With dielectric-dependent range-separated hybrid r²SCAN, we obtain for a single W vacancy in suspended monolayer 2H-WSe2 subjected to 2% equibiaxial tension a q at EF = E_VBM + Eg/2 of 0.00 e, a largest stable q (signed) of 1 e and a lowest stable charge state of -2 e.

Calculations on an O atom (bonded to 2 In and 1 Zn; 2.97 Å from the defect) at interstitial H (charge +1; as a hydroxyl; nearest metals Ga at 2.4 Å, In at 2.7 Å, Ga at 2.8 Å, In at 2.8 Å and In at 2.8 Å) in a-InGaZnO (In:Ga:Zn = 4:2:3) with r2SCAN (remark: such values missed their lab check; a learned potential made the glass) yield a ¹⁷O quadrupolar coupling constant C_Q of 6.05 MHz and an EFG asymmetry parameter η of 0.03.

Calculations on Mo on Sc's site in cubic Sc2O3 [Ia-3] (on the 8a site with 6 O neighbours at a mean 2.12 Å) with HSE06 yield a dNN(Mo–O) at q = 0 of 2.13 Å, a Mo displacement from the ideal lattice site, charge state 0 of 0.00 Å, a dNN(Mo–O) at q = -1 of 2.15 Å and a Mo displacement from the ideal lattice site, charge state -1 of 0.15 Å.

Calculations on the RuAl(110) slab with one C atom substituted at the Ru site 2.1 Å below its Al/Ru-terminated surface (carbon relaxes away from the ideal site) with rev-vdW-DF2 yield a C height above the topmost atoms of the clean surface of -0.80 Å, a C displacement from the ideal lattice site of 2.36 Å, a shortest C–Ru distance of 1.93 Å, a shortest C–Al distance of 2.00 Å, an AIM atomic charge q_C of -1.35 e and a Δr_max (host atoms) of 0.72 Å.

With HSE06-D3(BJ)//r²SCAN+rVV10, we obtain for the reaction H* + H* → H2(g) (recombinative desorption) with one atom from each of two neighbouring top atoms that aren't dimerised (GeH-H and GeH-H) on H-covered Si(001)-2×1, with its top layer of Ge (A = 2.36 nm² per surface cell) (remark: not checked against measurements) a net reaction energy to the desorbed, separated products of -0.02 eV, an E_rxn, adsorbed final state, no desorption of -0.08 eV and a ΔE_des of the gaseous product of 0.06 eV.

With rev-vdW-DF2//r²SCAN+rVV10, we obtain for the reaction O-H* + Ti(OiPr)4 → O-Ti(OiPr)3* + iPrOH (first ligand exchange) on 2×1-reconstructed Ge(100) with OH and H sharing each dimer and no alternation of the OH side along the row (A = 1.28 nm² per surface cell) (remark: r2SCAN+rVV10 missed its lab check on barriers) an overall energy barrier including desorption (largest rise from any state to a later one) of 0.39 eV.

Calculations on gaseous W(N2) (name: (dinitrogen)tungsten) with ωB97M-V//ωB97X-D3(BJ) (remark: a ground state's spin is unsure) yield an Eel(septet) − Eel(quintet) of 0.31 eV.

With r²SCAN+rVV10, we obtain for a van der Waals stack of two oppositely oriented HfS2 monolayers in the AbC AcB arrangement (-2% in-plane biaxial strain, sites labeled bottom to top, uppercase for anions and lowercase for cations) (remark: not checked against measurements) a VB edge position at Γ relative to E_vac on the upper side of -6.496 eV, a projected weight of the highest-energy valence band state on layer 1 from the bottom of 77 %, a projected weight of the highest-energy valence band state on layer 2 from the bottom of 23 %, an EC(M) − E_vac,top of -5.216 eV, a projected weight of the lowest-energy conduction band state on layer 1 from the bottom of 2 % and a projected weight of the lowest-energy conduction band state on layer 2 from the bottom of 98 %.